Calculated properties

- clean Ge(100)-p(2×2) buckled-dimer surface after addition of 3.1 HCl per nm², recoil ejection of Cl from the surface, single recoil event of 4.051 eV, outermost Cl knocked outward at 0° to the surface normal, 1 Cl-Ge bond to the substrate, 1.28 nm² supercell at 0 K: r2SCAN molecular dynamics sphere-integrated magnetic moment on the Cl after 13.11 fs 0.00 Bohr magnetons, sphere-integrated magnetic moment on the Cl after 26.3 fs 0.00 Bohr magnetons, sphere-integrated magnetic moment on the Cl after 41.7 fs 0.00 Bohr magnetons, sphere-integrated magnetic moment on the Cl after 61.5 fs 0.38 Bohr magnetons, sphere-integrated magnetic moment on the Cl after 87.9 fs 0.45 Bohr magnetons